Computed values

Calculations on additional Br atom adsorbed on the Si-terminated (112) surface of tetragonal MoSi$_2$ carrying 6.5 preadsorbed Br per nm² (1.24 nm² of surface per periodic cell) with rev-vdW-DF2 (remark: the surface itself rearranges; the layer has a lower arrangement that the search missed) yield a closest Br(ads)–Si(surf) contact of 2.35 Å and a closest Br(ads)–Mo(surf) contact of 2.70 Å.